First-principles data

transition-state theory on ωB97M-V//r2SCAN+rVV10 run on AlN(0001) slab in which three of every four top aluminum atoms carry NH2 and the fourth carries NH3, reaction N-H* + MoO2(acac)2 → N-MoO2(acac)* + Hacac (MoO2(acac)2 = bis(acetylacetonato)dioxomolybdenum), 1.00 nm² surface unit cell, gas-phase pressure of 10 Pa (remark: r2SCAN+rVV10 missed its lab check on sticking probabilities; a higher saddle may lie on the way; an unconfirmed saddle; an upper limit; from a constrained structure, not a true saddle; the polar slab has an unscreened field) finished: log10 of the probability of reaction per gas-surface collision at 250 °C = -15.9
transition-state theory with Eckart tunneling on ωB97M-V//ωB97X-D3(BJ) run on gas-phase reaction of CuI with SiH3 to give atomic copper and SiH3I (remark: not checked against measurements; overstated, as the saddle lies below the reactants) finished: log10 of the per-collision reaction probability at 100 °C in the high-pressure limit = 0.0, log10 of the per-collision reaction probability at 200 °C in the high-pressure limit = -0.1, log10 of the per-collision reaction probability at 300 °C in the high-pressure limit = -0.4, log10 of the per-collision reaction probability at 400 °C in the high-pressure limit = -0.7
transition-state theory with Eckart tunneling on ωB97M-V//ωB97X-D3(BJ) run on gas-phase silylation reaction SiCl(CH3)3 + SiH4 → CH3SiCl(CH3)SiH3 + CH4 (remark: not checked against measurements) finished: log10 of the per-collision reaction probability at 100 °C in the high-pressure limit = -47.8, log10 of the per-collision reaction probability at 200 °C in the high-pressure limit = -38.7, log10 of the per-collision reaction probability at 300 °C in the high-pressure limit = -32.7, log10 of the per-collision reaction probability at 400 °C in the high-pressure limit = -28.4
transition-state theory on rev-vdW-DF2//r2SCAN+rVV10 run on amorphous Ta2O5 with 4.7×10¹⁴ OH/cm², reaction O-H* + Hf(NMe2)4 → O-Hf(NMe2)3* + HNMe2 (Hf(NMe2)4 = tetrakis(dimethylamido)hafnium) at a full inhibitor layer of butanethiol (bound by BuSH + OH* → C4H9S* + H2O; 3.1 per nm²), less one molecule per cell,, 1.27 nm² surface unit cell, gas-phase pressure of 10 Pa (remark: not checked against measurements; an upper limit; one patch of a glass that a learned potential made; the slab has a lower form; with estimated vibrations) finished: log10 of the probability of reaction per gas-surface collision at 250 °C = 0.0
transition-state theory with Eckart tunneling on ωB97M-V//ωB97X-D3(BJ) run on gas-phase reaction Al(CH3CH(CH3)O)(CH3)2 + Si(NH2)4 → Al(NHSi(NH2)3)(CH3CH(CH3)O)(CH3) + CH4, second reactant: a molecular model of an amino group; surface modeled: silicon nitride (remark: not checked against measurements) finished: log10 of the per-collision reaction probability at 100 °C in the high-pressure limit = -8.6, log10 of the per-collision reaction probability at 200 °C in the high-pressure limit = -8.4, log10 of the per-collision reaction probability at 300 °C in the high-pressure limit = -8.2, log10 of the per-collision reaction probability at 400 °C in the high-pressure limit = -8.1
transition-state theory with Eckart tunneling on ωB97M-V//ωB97X-D3(BJ) run on the gas-phase protolysis TiF4 + CH3CH(CH3)OH → Ti(CH3CH(CH3)O)F3 + HF (remark: this method missed its lab check on rates) finished: log10 of the per-collision reaction probability at 100 °C in the high-pressure limit = -7.4, log10 of the per-collision reaction probability at 200 °C in the high-pressure limit = -7.0, log10 of the per-collision reaction probability at 300 °C in the high-pressure limit = -6.8, log10 of the per-collision reaction probability at 400 °C in the high-pressure limit = -6.6
transition-state theory with Eckart tunneling on ωB97M-V//ωB97X-D3(BJ) run on gas-phase abstraction from SiHF3 by atomic hydrogen to form SiF3 and H2 finished: log10 of the per-collision reaction probability at 100 °C in the high-pressure limit = -5.8, log10 of the per-collision reaction probability at 200 °C in the high-pressure limit = -5.0, log10 of the per-collision reaction probability at 300 °C in the high-pressure limit = -4.5, log10 of the per-collision reaction probability at 400 °C in the high-pressure limit = -4.1
transition-state theory on rev-vdW-DF2//r2SCAN+rVV10 run on bare TiN(100), reaction RuO4 → RuO3* + O* at a full inhibitor layer of thiophene (bound by thiophene → C4H3S* + ½ H2; 3.9 per nm²), less one molecule per cell,, 1.78 nm² cell, gas at 10 Pa (remark: not checked against measurements; an unconfirmed saddle; its electronic state is in doubt; other bonds change too; with estimated vibrations) finished: log10 of the probability of reaction per gas-surface collision at 250 °C = 0.0
transition-state theory with Eckart tunneling on ωB97M-V//ωB97X-D3(BJ) run on the gas-phase oxygen transfer MoO2F2 + CO → MoOF2 + CO2 (remark: this method missed its lab check on rates; needs a change of spin, so may be far slower) finished: base-10 logarithm of the high-pressure-limit probability of reaction per collision on the singlet potential energy surface at 100 °C = -21.8, base-10 logarithm of the high-pressure-limit probability of reaction per collision on the singlet potential energy surface at 200 °C = -18.1, base-10 logarithm of the high-pressure-limit probability of reaction per collision on the singlet potential energy surface at 300 °C = -15.7, base-10 logarithm of the high-pressure-limit probability of reaction per collision on the singlet potential energy surface at 400 °C = -14.0
transition-state theory on r2SCAN+rVV10 run on pristine Mo(110), reaction Mo(C6H6)2 → C12H11Mo* + H* (by C-H scission) at a full inhibitor layer of aniline (bound by aniline → C6H6N* + ½ H2; 2.6 per nm²), less one molecule per cell,, 1.54 nm² surface unit cell, gas-phase pressure of 10 Pa (remark: not checked against measurements; a structure isn't fully relaxed; with estimated vibrations) finished: log10 of the probability of reaction per gas-surface collision at 250 °C = 0.0
transition-state theory on optB88-vdW//r2SCAN+rVV10 run on amorphous Al2O3 with 7.2×10¹⁴ OH/cm², reaction [C4H12NSi]* + Mo(PhEt)2 → [C4H12NSi]Mo(PhEt)* + PhEt (Mo(PhEt)2 = bis(ethylbenzene)molybdenum) at a full inhibitor layer of bis(dimethylamino)dimethylsilane (bound by SiMe2(NMe2)2 + H* → SiC4H12N* + C2H7N; 1.8 per nm²), 1.11 nm² surface unit cell, gas-phase pressure of 10 Pa (remark: not checked against measurements; from a constrained structure, not a true saddle; one patch of a glass that a learned potential made; the slab has a lower form; with estimated vibrations) finished: log10 of the probability of reaction per gas-surface collision at 250 °C = -20.2
transition-state theory with Eckart tunneling on ωB97M-V//ωB97X-D3(BJ) run on gas-phase conversion of TaF5 to Ta(NH2NH)F4 via protonolysis by N2H4 with release of HF (remark: this method missed its lab check on rates; the pair may be trapped as a complex) finished: log10 of the per-collision reaction probability at 100 °C in the high-pressure limit = -7.7, log10 of the per-collision reaction probability at 200 °C in the high-pressure limit = -7.2, log10 of the per-collision reaction probability at 300 °C in the high-pressure limit = -6.8, log10 of the per-collision reaction probability at 400 °C in the high-pressure limit = -6.5
transition-state theory with Eckart tunneling on ωB97M-V//ωB97X-D3(BJ) run on gas-phase reaction Si(CH3)3(N(CH3)2) + Si(NH2)4 → Si(CH3)3(NH2) + Si(NH2)3(N(CH3)2), second reactant: a molecular model of an amino group; surface modeled: silicon nitride (remark: not checked against measurements) finished: log10 of the per-collision reaction probability at 100 °C in the high-pressure limit = -23.3, log10 of the per-collision reaction probability at 200 °C in the high-pressure limit = -20.1, log10 of the per-collision reaction probability at 300 °C in the high-pressure limit = -18.0, log10 of the per-collision reaction probability at 400 °C in the high-pressure limit = -16.5
transition-state theory on optB88-vdW//r2SCAN+rVV10 run on pristine W(110), reaction HfCpCl3 → Hf(C5H5)Cl2* + Cl* (HfCpCl3 = trichloro(cyclopentadienyl)hafnium) at a full inhibitor layer of (dimethylamino)trimethylsilane (bound by SiMe3(NMe2) → SiC5H14N* + ½ H2; 2.0 per nm²), less one molecule per cell,, 1.48 nm² surface unit cell, gas-phase pressure of 10 Pa (remark: not checked against measurements; an upper limit; with estimated vibrations) finished: log10 of the probability of reaction per gas-surface collision at 250 °C = 0.0
transition-state theory with Eckart tunneling on ωB97M-V//ωB97X-D3(BJ) run on the gas-phase protolysis NbCl5 + CH3OH → Nb(CH3O)Cl4 + HCl (remark: this method missed its lab check on rates) finished: log10 of the per-collision reaction probability at 100 °C in the high-pressure limit = -4.2, log10 of the per-collision reaction probability at 200 °C in the high-pressure limit = -4.3, log10 of the per-collision reaction probability at 300 °C in the high-pressure limit = -4.3, log10 of the per-collision reaction probability at 400 °C in the high-pressure limit = -4.3
transition-state theory with Eckart tunneling on ωB97M-V//ωB97X-D3(BJ) run on exchange reaction TaF5(g) + SiH2I2(g) → TaF4I(g) + SiH2FI(g) (remark: not checked against measurements) finished: log10 of the per-collision reaction probability at 100 °C in the high-pressure limit = -11.1, log10 of the per-collision reaction probability at 200 °C in the high-pressure limit = -9.9, log10 of the per-collision reaction probability at 300 °C in the high-pressure limit = -9.1, log10 of the per-collision reaction probability at 400 °C in the high-pressure limit = -8.5
transition-state theory with Eckart tunneling on ωB97M-V//ωB97X-D3(BJ) run on formation of Si(CH3)3 and H2O from SiH(CH3)3 and OH via gas-phase abstraction (remark: overstated, as the saddle lies below the reactants) finished: log10 of the per-collision reaction probability at 100 °C in the high-pressure limit = -1.3, log10 of the per-collision reaction probability at 200 °C in the high-pressure limit = -1.5, log10 of the per-collision reaction probability at 300 °C in the high-pressure limit = -1.6, log10 of the per-collision reaction probability at 400 °C in the high-pressure limit = -1.7
transition-state theory with Eckart tunneling on ωB97M-V//ωB97X-D3(BJ) run on the gas-phase oxidative addition Pt(CH3)2(cod) + SiH4 → PtH(SiH3)(CH3)2(cod), cod: 1,5-cyclooctadiene (remark: this method missed its lab check on rates; may be far slower at low pressure) finished: log10 of the per-collision reaction probability at 100 °C in the high-pressure limit = -13.5, log10 of the per-collision reaction probability at 200 °C in the high-pressure limit = -11.6, log10 of the per-collision reaction probability at 300 °C in the high-pressure limit = -10.4, log10 of the per-collision reaction probability at 400 °C in the high-pressure limit = -9.5
transition-state theory with Eckart tunneling on ωB97M-V//ωB97X-D3(BJ) run on gas-phase oxidative addition Ru(chd)(CO)2 + CH4 → RuH(CH3)(chd)(CO)2, chd: 1,3-cyclohexadiene (remark: this method missed its lab check on rates; may be far slower at low pressure) finished: log10 of the per-collision reaction probability at 100 °C in the high-pressure limit = -12.5, log10 of the per-collision reaction probability at 200 °C in the high-pressure limit = -10.8, log10 of the per-collision reaction probability at 300 °C in the high-pressure limit = -9.6, log10 of the per-collision reaction probability at 400 °C in the high-pressure limit = -8.7
transition-state theory on rev-vdW-DF2//r2SCAN+rVV10 run on clean NiAl(110), reaction MoCl5 → MoCl4* + Cl*, 0.92 nm² surface unit cell, gas-phase pressure of 10 Pa (remark: this method missed its lab check on sticking probabilities; a higher saddle may lie on the way; an upper limit; no saddle was found) finished: log10 of the probability of reaction per gas-surface collision at 250 °C = 0.0
transition-state theory with Eckart tunneling on ωB97M-V//ωB97X-D3(BJ) run on gas-phase reaction Hf(CH3)2Cp2 + Si(NH2)4 → Hf(CH3)(NH2)Cp2 + Si(CH3)(NH2)3, second reactant: a molecular model of an amino group; surface modeled: silicon nitride (remark: not checked against measurements; another of the model's groups binds in the highest saddle, which may lie too low) finished: log10 of the per-collision reaction probability at 100 °C in the high-pressure limit = -19.9, log10 of the per-collision reaction probability at 200 °C in the high-pressure limit = -17.4, log10 of the per-collision reaction probability at 300 °C in the high-pressure limit = -15.7, log10 of the per-collision reaction probability at 400 °C in the high-pressure limit = -14.5
transition-state theory with Eckart tunneling on ωB97M-V//ωB97X-D3(BJ) run on exchange reaction Ta(CH3)3Cl2(g) + AlH3(g) → TaH(CH3)2Cl2(g) + AlH2(CH3)(g) (remark: not checked against measurements; one step's saddle wasn't found in DFT; overstated, as the saddle lies below the reactants) finished: log10 of the per-collision reaction probability at 100 °C in the high-pressure limit = 0.0, log10 of the per-collision reaction probability at 200 °C in the high-pressure limit = -0.2, log10 of the per-collision reaction probability at 300 °C in the high-pressure limit = -0.7, log10 of the per-collision reaction probability at 400 °C in the high-pressure limit = -1.1
transition-state theory on r2SCAN+rVV10 run on amorphous SiO2 with 4.1×10¹⁴ OH/cm², reaction O-H* + Hf(NEtMe)4 → O-Hf(NEtMe)3* + HNEtMe (with further changes of bonds; Hf(NEtMe)4 = tetrakis(ethylmethylamido)hafnium), 1.45 nm² surface unit cell, gas-phase pressure of 10 Pa (remark: this method missed its lab check on sticking probabilities; an upper limit; no saddle was found; one patch of a glass that a learned potential made; the slab has a lower form) finished: log10 of the probability of reaction per gas-surface collision at 250 °C = 0.0
transition-state theory with Eckart tunneling on ωB97M-V//ωB97X-D3(BJ) run on gas-phase conversion of BCl3 to BCl2NHNH2 via protonolysis by N2H4 with release of HCl (remark: this method missed its lab check on rates) finished: log10 of the per-collision reaction probability at 100 °C in the high-pressure limit = -5.2, log10 of the per-collision reaction probability at 200 °C in the high-pressure limit = -5.0, log10 of the per-collision reaction probability at 300 °C in the high-pressure limit = -4.9, log10 of the per-collision reaction probability at 400 °C in the high-pressure limit = -4.9